Computed values

We ran HSE06 on InAlAc<sub>2</sub>Te<sub>4</sub> (space group Pm) (remark: doubtful: it includes the strain energy of another functional's geometry) and found that its mixing enthalpy with respect to P21/m AcAlTe<sub>2</sub> and P21/m AcInTe<sub>2</sub> is 8.643 meV/atom.